Crystal	Case	Theory	Remark	Isotropic Hf-177 hyperfine coupling of the atom with the most spin (charge state +2) [MHz]
O vacancy with added H near the interface of orthorhombic Hf$_{0.5}$Zr$_{0.5}$O$_2$(100) on amorphous Al$_2$O$_3$	0.0 Å from interface 1 on the amorphous Al$_2$O$_3$ side	HSE06 hybrid DFT	one site in one model; the passivant doesn't stay bonded at the defect; its depth differs with its charge; this method missed its lab check	217.2